First-principles data

compound; case; theory; remark; result
amorphous InGaZnO4 (cooled at 3 K/ps); "O atom (bonded to 2 In and 1 Ga; 3.12 Å from the defect) at an O vacancy holding one H (charge -1; as H on metal; the missing O was bonded to 1 Ga and 2 Zn; nearest metals Ga at 1.8 Å, Zn at 2.0 Å, Zn at 2.7 Å, Ga at 3.0 Å and Ga at 3.3 Å)"; HSE06 on r2SCAN geometries; "such values missed their lab check; a learned potential made the glass; metals trap two of the electrons, and in HSE06 such forms are almost never as stable as charge +1; includes a lasting rearrangement of the glass"; ¹⁷O quadrupolar coupling constant C_Q 4.73 MHz
a-SiO2 (4.1 OH/nm²); "reaction MoF6 → MoF5* + F* at a full inhibitor layer of (dimethylamino)trimethylsilane (bound by SiMe3(NMe2) + H* → SiC3H9* + C2H7N; 2.8 per nm²), less one molecule per cell,, lateral cell area 1.45 nm², under 10 Pa of gas"; transition-state theory on HSE06-D3(BJ)//r2SCAN+rVV10; "not checked against measurements; an unconfirmed saddle; one patch of a glass that a learned potential made; the slab has a lower form; with estimated vibrations"; lg(k/s⁻¹) for the reaction starting from the adsorbed state, 400 °C 6.0